When IrMn [P4/mmm] is calculated with WC, the DOS near EF (about ±0.4 eV) is 0.972 states/eV per atom and the maximum site-projected spin moment is 1.953 μ_B.

We ran DFT (PBEsol) on Ag12In3Bi [Im-3m] (-1.2% uniaxial strain along [001]) (remark: doubtful: the k-mesh, or the interpolation on it, may be too coarse) and found that its DOS near EF (about ±0.4 eV) is 0.300 states/eV per atom.

We ran r2SCAN+rVV10 on trigonal Nb3SnSe6Te2 [P3m1] (pressurized to 4.5 GPa) and found that its DOS near EF (about ±0.4 eV) is 0.544 states/eV per atom.

We ran GFN1-xTB (tight binding) on trigonal Ge5Si10C [P3m1] (biaxially strained by -1% in the (0001) plane) and found that its DOS near EF (about ±0.4 eV) is 0.151 states/eV per atom, its energy difference ΔE with respect to the unstrained lattice is 2.491 meV/atom and its average in-plane normal stress (+ tensile, − compressive) is -1.911 GPa.

We ran BEEF-vdW on CoNiSi2 [Pmn21] (+3.6% shear strain between [010] and [001]) and found that its DOS near EF (about ±0.4 eV) is 0.421 states/eV per atom.

When Ti6NbAl5 [Cmmm] is calculated with optPBE-vdW, the DOS near EF (about ±0.4 eV) is 0.912 states/eV per atom.

When orthorhombic PtTaSi [Pnma] (biaxially strained by +1.5% in the (001) plane) is calculated with TASK, the DOS near EF (about ±0.4 eV) is 0.440 states/eV per atom.

When orthorhombic Ni4In [Immm] (non-spin-polarized) is calculated with mBEEF, the DOS near EF (about ±0.4 eV) is 1.357 states/eV per atom.

We ran r2SCAN+rVV10 on monoclinic Al7Cu6Co [P2/m] and found that its DOS near EF (about ±0.4 eV) is 0.235 states/eV per atom.

When SrPt2Zn3 [C2/m] is calculated with DFT (PBEsol), the DOS near EF (about ±0.4 eV) is 0.363 states/eV per atom and the energy difference ΔE with respect to the P6/mmm phase is 51.41 meV/atom.

When Mg2Hg2S3Se [C2/m] is calculated with DFT (PBEsol), the DOS near EF (about ±0.4 eV) is 0.236 states/eV per atom.

When C4N5Te3 [P-1] is calculated with optB86b-vdW, the DOS near EF (about ±0.4 eV) is 0.198 states/eV per atom.

We ran PBEsol+SOC on hexagonal AuMn3W2 [P63/mmc] and found that its DOS near EF (about ±0.4 eV) is 1.212 states/eV per atom, its maximum site-projected spin moment is 0.458 μ_B and its largest orbital moment magnitude on any atom is 0.009 μ_B.

We ran r2SCAN meta-GGA on orthorhombic Pt5Pd3Fe [Imm2] (non-spin-polarized) and found that its DOS near EF (about ±0.4 eV) is 1.657 states/eV per atom and its relative energy vs. the run started from ferromagnetic order is 2460 meV per Fe atom.

When trigonal Sn2InAuNi8 [P3m1] (pressurized to 16 GPa) is calculated with DFT-LDA, the DOS near EF (about ±0.4 eV) is 0.745 states/eV per atom.

When cubic ordered Mo3As0.75P0.25 [Fm-3] is calculated with BLYP, the DOS near EF (about ±0.4 eV) is 0.663 states/eV per atom.